Calculated properties

A Ga atom (bonded to 4 O; 3.25 Å from the defect) at interstitial H (charge -1; as a hydroxyl; nearest metals Ga at 2.5 Å, Ga at 2.5 Å, Ga at 2.5 Å, Zn at 2.6 Å and Ga at 3.2 Å) in amorphous gallium-zinc oxide (5:1 Ga:Zn) was studied in DFT (r2SCAN) (remark: such values missed their lab check; a learned potential made the glass; metals trap two of the electrons), where its NQCC C_Q for Ga-71 equals -18.9 MHz and its quadrupole asymmetry parameter η equals 0.47. Within HSE06 on r²SCAN geometries, a Ga atom (bonded to 4 O; to 5 O without the defect; 2.37 Å from the defect) at an O vacancy (charge +2; the missing O was bonded to 3 Ga; nearest metals Ga at 2.3 Å, Ga at 2.4 Å, Ga at 2.7 Å, Zn at 2.9 Å and Ga at 3.1 Å) in amorphous gallium-zinc oxide (2:1 Ga:Zn) (remark: such values missed their lab check; a learned potential made the glass; includes a lasting rearrangement of the glass) is found to have a NQCC C_Q for Ga-71 of 13.9 MHz. A Ga atom (bonded to 4 O; 3.01 Å from the defect) at an O vacancy holding two H (charge 0; as two H on metals; the missing O was bonded to 1 In and 2 Ga; nearest metals Ga at 2.0 Å, In at 2.0 Å, Ga at 2.4 Å, Ga at 3.0 Å and Ga at 3.2 Å) in amorphous indium-gallium oxide (1:5 In:Ga) was studied in HSE06 on r²SCAN geometries (remark: such values missed their lab check; a learned potential made the glass; the sign means little, as η is near 1), where its NQCC C_Q for Ga-71 equals -16.3 MHz.